| Compound | System | Method | Remark | Base-10 logarithm of the reverse rate constant (s⁻¹) including zero-point energy at 125 °C | Base-10 logarithm of the reverse rate constant (s⁻¹) including zero-point energy at 400 °C |
|---|---|---|---|---|---|
| interfacial Si dangling bond (O₂Si back-bonds) at the Si(110)/SiO₂ interface | 1.4 Å into the amorphous SiO2 from interface 1, total charge 0, reaction: Si• + NH3 → Si-NH2 + H | HSE06 + transition-state theory with a kT/h prefactor | one path at one site in one model; the bonds that change differ from those named; the released atom ends up bonded, not free; only one step of a longer route, starting from an intermediate; not checked against measurements | 7.2 | 9.8 |